First-principles data

When half-Heusler titanium cobalt antimonide (111) (NSP calculation) is calculated with r²SCAN+rVV10 (remark: may be polar), the γ_surf is 2.21 J m-2.